Computed values

ordered Ta0.5Nb0.5Ru3 (space group P4/mmm), neutral V_Ta, 32-atom supercell
functional: PBEsol
mean outward shift of the defect site's first shell of neighbours: -0.082 Å
largest shift of a host atom: 0.103 Å

SnSi5C6 (space group P3m1), neutral V_C (site 1 of 6), 48-atom supercell
functional: PBEsol
mean outward shift of the defect site's first shell of neighbours: 0.168 Å
largest shift of a host atom: 0.256 Å

sulvanite-type Cu3TaSe4 (space group P-43m), neutral Se vacancy, 32-atom cell
functional: r2SCAN
mean outward shift of the defect site's first shell of neighbours: -0.263 Å
largest shift of a host atom: 0.401 Å

GeS2 (space group I-42d), neutral S_Ge, 24-atom supercell
functional: PBE
mean outward shift of the defect site's first shell of neighbours: 0.029 Å
largest shift of a host atom: 0.522 Å

GeSi2N4 (space group Cc), neutral V_N (site 2 of 4), 28-atom supercell
functional: PBEsol
mean outward shift of the defect site's first shell of neighbours: -0.077 Å
largest shift of a host atom: 0.345 Å

In3P2Sb (space group I-4m2), neutral In vacancy (next to 2 P and 2 Sb), 30-atom cell
functional: PBEsol
mean outward shift of the defect site's first shell of neighbours: -0.427 Å
largest shift of a host atom: 0.670 Å

ordered Cd0.875Hg0.125Se0.75Te0.25 (space group Amm2), neutral V_Se (site 4 of 4), 32-atom supercell
functional: PBEsol
mean outward shift of the defect site's first shell of neighbours: -0.282 Å
largest shift of a host atom: 0.742 Å

Ti8N5 (space group P-4m2), neutral N vacancy (site 3 of 4), 26-atom cell
functional: r2SCAN
mean outward shift of the defect site's first shell of neighbours: 0.021 Å
largest shift of a host atom: 0.101 Å

PdSeS (space group Pca21), neutral S-on-Se antisite, 24-atom cell
functional: rev-vdW-DF2
mean outward shift of the defect site's first shell of neighbours: -0.053 Å
largest shift of a host atom: 0.071 Å

Ni3W2Si Laves phase, neutral V_W, 36-atom supercell
functional: PBE
mean outward shift of the defect site's first shell of neighbours: -0.012 Å
largest shift of a host atom: 0.041 Å

demicheleite-(I) (BiSI) (space group Pnma), neutral Bi vacancy, 24-atom cell
functional: r2SCAN
mean outward shift of the defect site's first shell of neighbours: -0.995 Å
largest shift of a host atom: 2.281 Å

hP12-WB2 (space group P63/mmc), neutral B vacancy (site 2 of 3), 48-atom cell
functional: r2SCAN
mean outward shift of the defect site's first shell of neighbours: -0.054 Å
largest shift of a host atom: 0.054 Å

Sn6Ge5Si (space group P1), neutral V_Ge (site 4 of 5), 24-atom supercell
functional: r2SCAN
mean outward shift of the defect site's first shell of neighbours: -0.116 Å
largest shift of a host atom: 0.540 Å

NiMoP2 (space group P63/mmc), neutral Ni-on-Mo antisite, 32-atom cell
functional: PBEsol
mean outward shift of the defect site's first shell of neighbours: -0.054 Å
largest shift of a host atom: 0.068 Å

ordered Hf0.25Zr0.5Ti0.25N (space group R3m), neutral V_Ti, 32-atom supercell
functional: PBEsol
mean outward shift of the defect site's first shell of neighbours: 0.098 Å
largest shift of a host atom: 0.103 Å

ordered Al0.25In0.75P (space group P-43m), neutral P_In, 32-atom supercell
functional: PBE
mean outward shift of the defect site's first shell of neighbours: -0.105 Å
largest shift of a host atom: 0.107 Å

WNbO4 (space group P-6m2), neutral V_O (next to 3 Nb), 24-atom supercell
functional: PBE+D3(BJ)
mean outward shift of the defect site's first shell of neighbours: 0.002 Å
largest shift of a host atom: 0.054 Å

IrTiO4 (space group Cmmm), neutral V_O (next to 2 Ir and 1 Ti), 24-atom supercell
functional: PBE
mean outward shift of the defect site's first shell of neighbours: -0.034 Å
largest shift of a host atom: 0.090 Å

fluorite-type NiSi2, neutral Si_Ni, 24-atom supercell
functional: PBE
mean outward shift of the defect site's first shell of neighbours: 0.076 Å
largest shift of a host atom: 0.076 Å

WTaS3Te (space group P3m1), neutral V_Te, 24-atom supercell
functional: r2SCAN+D3(BJ)
mean outward shift of the defect site's first shell of neighbours: -0.089 Å
largest shift of a host atom: 0.112 Å

MgSiAs2 (space group R-3m), neutral V_Mg, 52-atom supercell
functional: PBEsol
mean outward shift of the defect site's first shell of neighbours: 0.041 Å
largest shift of a host atom: 0.093 Å

SiSe2 (space group Ibam), neutral V_Si, 36-atom supercell
functional: PBE+D3(BJ)
mean outward shift of the defect site's first shell of neighbours: -0.395 Å
largest shift of a host atom: 0.746 Å

wurtzite MgTe, neutral V_Mg, 36-atom supercell
functional: r2SCAN
mean outward shift of the defect site's first shell of neighbours: -0.048 Å
largest shift of a host atom: 0.143 Å

WSSe (space group P-6m2), neutral V_S (site 2 of 2), 36-atom supercell
functional: PBE+D3(BJ)
mean outward shift of the defect site's first shell of neighbours: -0.041 Å
largest shift of a host atom: 0.042 Å

AlPdY (space group P31m), neutral V_Al, 27-atom supercell
functional: r2SCAN
mean outward shift of the defect site's first shell of neighbours: 0.025 Å
largest shift of a host atom: 0.285 Å

CaFeP2O7 (space group P-1), neutral O vacancy (site 7 of 7), 44-atom cell
functional: PBEsol
mean outward shift of the defect site's first shell of neighbours: -0.126 Å
largest shift of a host atom: 0.138 Å

ordered Ga0.75Al0.25Sb (space group R3m), neutral V_Sb (site 3 of 4), 32-atom supercell
functional: LDA
mean outward shift of the defect site's first shell of neighbours: -0.312 Å
largest shift of a host atom: 0.931 Å

Ni2Th (space group Fd-3m), neutral V_Th, 24-atom supercell
functional: r2SCAN
mean outward shift of the defect site's first shell of neighbours: -0.089 Å
largest shift of a host atom: 0.631 Å

MnCoB2 (space group I-4m2), neutral Co-on-Mn antisite, 32-atom cell
functional: PBEsol
mean outward shift of the defect site's first shell of neighbours: 0.002 Å
largest shift of a host atom: 0.018 Å

ordered PbS0.4Se0.6 (space group C2/m), neutral V_Se (site 2 of 2), 30-atom supercell
functional: r2SCAN
mean outward shift of the defect site's first shell of neighbours: -0.076 Å
largest shift of a host atom: 0.100 Å

ordered W0.5Mo0.5STe (space group P-6m2), neutral Mo_Te, 24-atom supercell, -1.6% in-plane biaxial strain, (0001)-oriented in the ordered crystal's frame
functional: rVV10
mean outward shift of the defect site's first shell of neighbours: -0.173 Å
largest shift of a host atom: 0.194 Å

Cd3SSeTe (space group P3m1), neutral Te_S (site 2 of 2), 36-atom supercell
functional: PBE
mean outward shift of the defect site's first shell of neighbours: 0.220 Å
largest shift of a host atom: 0.293 Å